Calculated properties

rhombohedral MoTe2 in R3m (temperature: 900, bands: hse06) was studied in Boltzmann transport with scattering in proportion to the density of states (r2SCAN's bands fitted to HSE06's, with spin-orbit coupling), where its Seebeck coefficient without doping at 900 K, with scattering in proportion to the density of states equals -369 μV/K.

orthorhombic Sr2Sn in Pnma (temperature: 900, bands: hse06) was studied in Boltzmann transport with scattering in proportion to the density of states (r2SCAN's bands fitted to HSE06's, with spin-orbit coupling), where its Seebeck coefficient without doping at 900 K, with scattering in proportion to the density of states equals -261 μV/K.